Simulation summary

Compound; Functional; Remark; Result
P63/mmc AuSn(10-10) on I4/mmm Sr3Ti2O7(001); r2SCAN+rVV10; -; "shortest distance across 2.10 Å; interface dipole 2.64 eV"
PtSe2/InSe van der Waals heterostructure; r2SCAN+rVV10 with HSE06 band edges; this method failed a lab check: barrier for holes; hole barrier from the lower sheet into the upper -0.606 eV
ML MoSSe (S side down) supported on Sn(101); r2SCAN+rVV10 with HSE06 band edges; this method failed a lab check: a barrier's change between two contacts, against spectra; "electron barrier 0.395 eV; hole barrier 1.552 eV"
cubic MgSe(100)/tetragonal PdSe(001) interface; r2SCAN+rVV10 with HSE06 band edges; -; "valence offset (film less substrate) -0.52 eV; conduction offset (film less substrate) 1.11 eV"
Pt3Sn(111) on a wurtzite-structured ZnO(10−10) substrate; r2SCAN+rVV10; -; spacing 2.24 Å
orthorhombic BiGaO3(001)/cubic MgS(100) interface; r2SCAN+rVV10; -; "work of separation 0.99 J/m²; shortest distance across 1.98 Å; interface dipole 0.04 eV"
Pb(001) on a rock salt-structured LiF(001) substrate; r2SCAN+rVV10; this method failed a lab check: a work of adhesion's change between two substrates; "work of separation 0.23 J/m²; work of adhesion (at most twice the metal's surface energy) 0.23 J/m²; contact angle 121 degrees"
TiSb on SiGe(001); r2SCAN with HSE06 band edges; this method failed its lab check; "electron barrier 0.41 eV; hole barrier 0.62 eV"
Pd(111) on a Si3N4(10−10) (β-silicon nitride type) substrate; r2SCAN+rVV10; this method failed its lab check; "work of separation 2.44 J/m²; work of adhesion (at most twice the metal's surface energy) 2.44 J/m²; contact angle 73 degrees"
film of RhGa on CdSe(000-1); r2SCAN with HSE06 band edges; this method failed its lab check; "electron barrier 0.35 eV; hole barrier 1.06 eV"
4H-SiC covered by amorphous Ti0.8Ga0.2O1.63N0.18; dielectric-dependent PBE0; a learned potential made the glass; calculated insulator gap 4.300 eV
K0.5Na0.5Ta0.25Nb0.75O3/LaGaO3 on K0.5Na0.5Ta0.25Nb0.75O3(001); a dielectric-dependent hybrid + SOC; -; "hole barrier from the first layer into the second 0.048 eV; calculated first layer's gap 3.202 eV; calculated second layer's gap 5.649 eV"
BaZrxHf1−xO3 (x = 0.25)/LaScxY1−xO3 (x = 0.25) interface grown on LaInO3(001); a dielectric-dependent hybrid + SOC; -; "hole barrier from the first layer into the second -0.387 eV; calculated first layer's gap 5.571 eV; calculated second layer's gap 6.692 eV"
orthorhombic Cu3Sn(001)/rhombohedral RbDyO2(10-11) interface; r2SCAN+rVV10; this method failed a lab check: work of separation; work of separation 0.67 J/m²
Pa-3 CoS2(100) on Cmc21 Cs2Se3(010); r2SCAN+rVV10; -; "shortest distance across 3.47 Å; interface dipole 2.12 eV"
CdS0.3125Se0.5625Te0.125/ZnTe interface grown on ZnTe(110); HSE06 + SOC; -; "electron barrier from the first layer into the second 1.327 eV; hole barrier from the first layer into the second -0.667 eV; calculated first layer's gap 1.329 eV; calculated second layer's gap 1.989 eV"